Simulation summary

crystal	system	method	remark	result
aqueous cleavage of the Si-N bond of SiF<sub>3</sub>-N(SiH<sub>3</sub>)<sub>2</sub> (a cluster model of silicon nitride) by H<sub>2</sub>O<sub>2</sub> with its O-O bond intact	3 additional explicit water molecules, 1 M etchant, associative mechanism	ωB97M-V/SMD//B3LYP-D4	this method missed its lab check	Gibbs energy of the third reaction intermediate (adduct) minus the summed Gibbs energies of the individual reactants at 25 °C 10.0 kJ/mol; G(TS4) − G(separated reactants) for Si–O bond formation at 25 °C 32.8 kJ/mol; ΔG(separated reactants → adduct Int4) at 25 °C 25.0 kJ/mol; TS5 Gibbs energy minus the sum of the isolated reactant Gibbs energies (3 H transfers, T = 25 °C) 33.1 kJ/mol; Gibbs free energy at 25 °C of adduct intermediate Int5 referenced to the infinitely separated reactants 10.7 kJ/mol; Gibbs energy of the sixth transition state relative to the separated reactants (Si-N breaks and H transfer, 25 °C) 34.7 kJ/mol
OH⁻-mediated Si–O bond scission in the SiO<sub>2</sub> model cluster SiF<sub>3</sub>-OSi(OH)<sub>3</sub> in water	6 additional explicit water molecules, 1 M etchant, associative mechanism	ωB97M-V/SMD//B3LYP-D4	this method missed its lab check	Gibbs energy of the third reaction intermediate (adduct) minus the summed Gibbs energies of the individual reactants at 25 °C -69.7 kJ/mol; ΔG(separated reactants → adduct Int4) at 25 °C -34.9 kJ/mol; Gibbs free energy at 25 °C of adduct intermediate Int5 referenced to the infinitely separated reactants -49.9 kJ/mol; ΔG of the product complex vs. separated reactants (25 °C) -80.1 kJ/mol
HF<sub>2</sub>⁻-mediated Zr–O bond scission in the ZrO<sub>2</sub> model cluster Zr(OH)<sub>3</sub>-OZr(OH)<sub>3</sub> in water	no added explicit waters, c(etchant) = 1 mol dm⁻³, path starting with coordination of the new group to the metal	LC-ωPBE-D3(BJ)/SMD//B3LYP-D4	this method missed its lab check; includes the metal's uptake of water; the metal may hold too few waters; with so few waters the separated reactants lie too high, so the etchant seems too reactive; forms with a further bridge, which can be much lower, were left out	Gibbs energy ΔG at 25 °C of the third intermediate referenced to the separated reactants (uncleaved bond, new ligand other than water at the metal centre) -94.2 kJ/mol; free energy of the Zr–O bond-breaking transition state TS4 relative to the isolated reactants at 25 °C -43.1 kJ/mol; ΔG of the product complex vs. separated reactants (25 °C) -57.8 kJ/mol
hydrolysis of the Si–N bond in the SiCN cluster model Si(NH<sub>2</sub>)<sub>3</sub>-N(CH<sub>3</sub>)SiH<sub>3</sub> by H2O in aqueous solution	+3 explicit H2O, pure H2O, associative	PBE0-D3(BJ)/SMD//B3LYP-D4	this method missed its lab check	Gibbs energy of the third reaction intermediate (adduct) minus the summed Gibbs energies of the individual reactants at 25 °C 3.9 kJ/mol; ΔG(separated reactants → adduct Int4) at 25 °C 28.7 kJ/mol; Gibbs free energy at 25 °C of the fifth transition structure (breaking Si–N bond) referenced to the infinitely separated reactants 34.6 kJ/mol